MgFe2O4 [Imma] by r²SCAN+U -> largest atomic moment 3.94 μB, magnetisation 0.00 T, lead of parallel spins over the best other order -211 meV per magnetic atom [observed: MgFe2O4 (spinel, Fd-3m): ordered moment = 3.89 μB (for Fe, Fe3+ on tetrahedral A site, 14 mol% Mg on A sites, neutron diffraction), saturation magnetisation = 0.138 T (298 K)]
Ga₃Ni₂Sb [R3̄m] by r2SCAN meta-GGA -> bulk modulus 44 GPa
Ba₃FeH₂MnO₇ [P1] by r²SCAN+rVV10 -> volume 13.0 Å³/atom
Fe₂Se₄Sr [I4/m] by r2SCAN meta-GGA -> formation energy -0.92 eV/atom
MnO₅V₄ [P2₁/m] by r²SCAN+U -> magnetic moment 0.00 μB/atom
SrCaF4 [I41/amd] by HSE06 hybrid DFT -> calculated least direct gap 9.17 eV
silver bismuth sulfide [P6₃/mmc] by HSE06 hybrid DFT -> calculated least direct gap 1.79 eV
LaRhTe [P2₁3] by r2SCAN meta-GGA -> magnetic moment 0.00 μB/atom
divanadium hydride [P4₂/m] by r2SCAN meta-GGA -> volume 9.9 Å³/atom
LuP₃Y₂ [P3̄m1] by r2SCAN meta-GGA -> formation energy -1.84 eV/atom
As₂CuFeK [I4̄m2] by r2SCAN meta-GGA -> largest atomic moment 2.86 μB, magnetisation 0.00 T, size of the spin polarisation at Fermi level 0.0 %, lead of parallel spins over the best other order -217.7 meV per magnetic atom
Cu₂O₆TcZn [P1̄] by r2SCAN meta-GGA -> density 6.03 g/cm³, energy above competing phases 77 meV/atom, cohesive energy 4.43 eV/atom, states at Fermi level 0.12 per eV per atom